First-principles data

crystal & space group & case & functional & remark & surface energy [J/m2] & measured \\
\hline
orthorhombic Ca$_3$NAs & - & (001) slab, 13.3 Å film & PBEsol+D3 & doubtful: it includes the strain energy of another functional's geometry & 1.2 & - \\
ZrTiO4 & P21 & (001) surface, 10.3 Å film & r2SCAN & - & 2.5 & - \\
rock-salt MgS & Fm-3m, #225 & (001) slab, 7.8 Å film & PBE & - & 0.4 & - \\
BiSn & Cmce, #64 & (001) slab, 9.7 Å film & r2SCAN & doubtful: it includes the strain energy of another functional's geometry & 0.4 & - \\
chalcopyrite AgGaS2 & I-42d & (110) surface, 7.9 Å film & PBE & doubtful: it includes the strain energy of another functional's geometry & 0.3 & - \\
ordered Hf$_{0.5}$Zr$_{0.5}$O$_2$ & Pmmn, #59 & (100) slab, 5.3 Å film & LDA & - & 2.1 & - \\
rutile-type SiO$_2$ & - & (100) slab, 8.4 Å film & PBEsol & - & 1.3 & SiO2 (amorphous): mean surface energy = 0.259 J/m² (296 K, heat of solution) \\
In$_3$PAs$_2$ & Imm2, #44 & (010) slab, 12.7 Å film & WC & doubtful: it includes the strain energy of another functional's geometry & 0.5 & - \\
Cu$_3$Ni & R-3m, #166 & (11-20) slab, 6.2 Å film & MACE-MPA-0 (machine-learned potential) & - & 1.8 & - \\
Ni2PI & Pmn21 & (100) surface, 5.2 Å film & MACE-MPA-0 (machine-learned potential) & - & 0.2 & - \\
ordered W$_{0.6}$Mo$_{0.4}$ & I4/mmm, #139 & (110) slab, 8.9 Å film & PET-OMat-S (machine-learned potential) & - & 3.0 & - \\
AlIn$_2$P$_2$As & P3m1, #156 & (11-20) slab, 4.1 Å film & SCAN & doubtful: it includes the strain energy of another functional's geometry & 0.6 & - \\